Computed values

bare W(110), reaction [C6H5N]H* + Mo(NMe2)4 → [C6H5N]Mo(NMe2)3* + HNMe2 (Mo(NMe2)4 = tetrakis(dimethylamido)molybdenum) at a full inhibitor layer of aniline (bound by aniline → C6H6N* + ½ H2; 2.7 per nm²), less one molecule per cell,, 1.48 nm² cell by r²SCAN+rVV10 → shorter reacting H-N distance at the transition state 1.27 angstrom, longer reacting H-N distance at the transition state 1.31 angstrom, shorter reacting Mo-N distance at the transition state 2.30 angstrom, longer reacting Mo-N distance at the transition state 3.02 angstrom
amorphous HfO2 with 6.7×10¹⁴ OH/cm², reaction [C4H10O3Si]H* + Hf(NMe2)4 → [C4H10O3Si]Hf(NMe2)3* + HNMe2 (Hf(NMe2)4 = tetrakis(dimethylamido)hafnium) at a full inhibitor layer of butyltrihydroxysilane (bound by Si(nBu)(OH)3 + OH* → SiC4H11O3* + H2O; 4.2 per nm²), cell footprint 1.19 nm² by r²SCAN+rVV10 (remark: one patch of a glass that a learned potential made; the reference layer relaxed to a lower form) → H–N distance between the reacting atoms in the transition state 1.06 angstrom, Hf–O distance between the reacting atoms in the transition state 3.29 angstrom, O–H distance between the reacting atoms in the transition state 1.64 angstrom, Hf–N distance between the reacting atoms in the transition state 2.23 angstrom